Simulation summary

Compound & Symmetry & System & Method & Remark & Spin-up minus spin-down electron count in the atom's Voronoi cell [electrons] \\
\hline
4H-silicon carbide & - & Sc replacing Si neighboring a native C interstitial, 4H polytype, charge -2, spin 1/2, on the quasi-cubic site of Si, about Cs symmetry, nucleus: Si with 5 C at 1.86 to 1.94 Å, 1.86 Å from the atom with the most spin & PBEsol on HSE06 geometries & - & 0.020 \\
monoclinic hafnium oxide & No. 14 & F replacing O neighboring Y replacing Hf, charge +1, spin 1/2, on the O site with 3 Hf at a mean 2.08 Å, about C1 symmetry, nucleus: Hf with 7 O at 2.04 to 2.24 Å, 2.15 Å from the atom with the most spin & PBEsol on HSE06 geometries & - & -0.009 \\
silicon & - & substitutional Se dopant neighboring O at an interstitial site, charge +1, spin 1/2, about Cs symmetry, nucleus: Si with 3 Si at 2.34 Å and 1 Se at 2.43 Å, 4.22 Å from the atom with the most spin & r2SCAN on HSE06 geometries & probably depends on the cell's size & 0.068 \\